First-principles data

Crystal & Space group & Method & Average S-site bond length (4 nearest neighbors) [Å] \\
\hline
ordered Hf0.4Zr0.6S2 & C2/m & DFT-PBE & 2.710 \\
CdZnS2 & Cm & DFT-r2SCAN & 2.444 \\
MoReC2S2 & P2/m & DFT (LDA) & 2.382 \\
CdHg2S3 & Cm & DFT-PBEsol & 2.542 \\
CdHg2Zn3S6 & Cm & DFT-PBEsol & 2.435 \\
Mg2CdZnS4 & Pm & DFT-PBE & 2.466 \\